Simulation summary

crystal  space group  method  result
potassium sodium gold oxide KNaAu2O4  No. 10  r2SCAN+rVV10  E_form -0.9 eV per atom
lithium cobalt chromium oxide Li4Co3CrO8  No. 156  r2SCAN+U  average volume per atom 8 Å3/atom
magnesium vanadium oxide Mg2VO3  No. 12  r2SCAN+U  crystallographic density Dx 4.28 g cm⁻³; ΔE vs. competing phases 0 meV atom⁻¹
chalcopyrite zinc germanium diphosphide  -  a fit to the RPA's screening (on r2SCAN's bands)  inverse screening length μ 1.25 Å⁻¹
Ni2SeS  No. 187  r2SCAN linear response, Monte Carlo  antiferromagnetic ordering temperature T_N from linear-response exchange parameters 639 K
Li-Sm-W-Os compound Li5SmWOs  No. 129  the learned potential PET-OMat, at its own relaxed structure and not DFT's  MLIP-relaxed volume 20.45 Å3/atom; ML-potential energy of formation for structures optimised with the same potential 0.028 eV per atom; MLIP energy above competing phases (MLIP-relaxed structures) 76 meV atom⁻¹
AgHgAsSe3  No. 9  r2SCAN+rVV10  average volume per atom 25 Å3/atom
Cs2SiS3  No. 12  r2SCAN+rVV10  E_form -1.4 eV per atom
BeGeF4  P21/m  HSE06+D3, of the electrons alone, at long wavelengths  refractive index 1.513; double refraction 0.059
scandium iron germanide ScFe2Ge2  No. 139  GGA-PBE  largest atomic magnetic moment 1.52 Bohr magnetons; spontaneous magnetization 0.00 T; absolute spin polarisation at the Fermi level 0.0 %; magnetic energy difference ΔE = E_other − EFM (lowest-energy other order) -24 meV per magnetic atom
lithium silver chromium oxide Li2Ag2Cr5O10  No. 164  r2SCAN+U  crystallographic density Dx 5.42 g cm⁻³; ΔE vs. competing phases 42 meV atom⁻¹; total density of states (TDOS) at EF 0.15 per eV per atom
rubidium lithium molybdenum chloride Rb2LiMoCl6  No. 187  r2SCAN+U+rVV10  crystallographic density Dx 3.11 g cm⁻³; ΔE vs. competing phases 44 meV atom⁻¹